With harmonic transition-state theory on RPBE//rev-vdW-DF2, we obtain for the reaction Ni(dmap)2* → Ni(dmap)* + dmap* on Si-terminated NiSi2(111) (dmap: 1-dimethylamino-2-propoxide) a base-10 logarithm of the forward reaction rate constant in s⁻¹ at 200 °C of 5.3, a base-10 logarithm of the forward reaction rate constant in s⁻¹ at 300 °C of 6.6, a base-10 logarithm of the forward reaction rate constant in s⁻¹ at 400 °C of 7.6, a log10 of the reverse rate constant in s⁻¹ at 300 °C, per site at unit coverages of -20.1 and a log10 of the reaction probability per gas-surface collision at 300 °C of -13.1. Calculations on the S_Si defect 1.4 Å beneath the Si-terminated MnP-type RhSi(011) surface (axes b < a < c, S relaxes off the site) with rev-vdW-DF2 yield a height of the sulfur atom over the uppermost atoms of the pristine surface of 0.34 angstrom, an off-center displacement of S of 1.72 angstrom, a nearest-neighbor S–Si distance of 2.38 angstrom, a nearest-neighbor S–Rh distance of 2.40 angstrom, a net Bader charge of S of -0.56 e and a largest host-lattice atomic displacement u$_{max}$ of 0.97 angstrom. Calculations on a free-standing (001) film of 9 cation layers cut from rutile (P42/mnm) TiO2 (bare) with PBEsol in Quantum ESPRESSO on r2SCAN+rVV10 geometries (remark: not checked against measurements) yield a γ$_{surf}$ (mean of both faces) of 1.51 J/m^2. With HISS, we obtain for substitutional Sn neighboring the Si self-interstitial (Sn$_{Si}$–Si$_{i}$) in Si (net spin 1 μB at charge +1 and 0 μB at charge 0, in a metastable form at charge +1) (remark: one charge is never the lowest (negative U); it has rearranged away from the named sites; the pair isn't bound at some charges) a mass-weighted displacement ΔQ between charge states +1 and 0 of 9.08 amu^½ Å and a largest single-atom relaxation between charge states +1 and 0 of 1.29 angstrom. With TASK on r2SCAN geometries, we obtain for Si$_3$Ge in the P-4m2 structure with 6.25% substitution of Ge by Sb (7.5×10²⁰ cm⁻³) (ordered alloy, periodic array of neutral dopants, at the undoped r2SCAN lattice, no spin-orbit coupling) (remark: the same calculation in HSE06 missed its lab check) a rigid-band electron optical effective mass of the undoped host at equal carrier density of 0.433 m0 and an unscreened plasmon energy of the undoped host at matched electron density in the rigid-band approximation (RBA) of 1.55 eV. Calculations on H2 adsorbed on Si-terminated ZrSi2(021) (axes c < a < b) with r2SCAN+rVV10//rev-vdW-DF2 (remark: the same calculation in rev-vdW-DF2 missed its lab check) yield an adsorption energy ΔE$_{ads}$ (exothermic negative) of -0.17 eV. With r2SCAN meta-GGA, we obtain for rocksalt-structured GaN with substitutional Lu at a cation fraction of 4.17% (stress-free, one quasi-random Ga46Lu2N48 cell) (remark: the same calculation in r2SCAN+rVV10 missed its lab check) a relative energy with respect to the wurtzite phase of 874.7 meV per formula unit. Calculations on the gas-phase dissociation SiClBrI⁺ → SiClI⁺ + Br with ωB97M-V//ωB97X-D3(BJ) (remark: not checked against measurements) yield a reaction energy for dissociation at 0 K of 3.69 eV.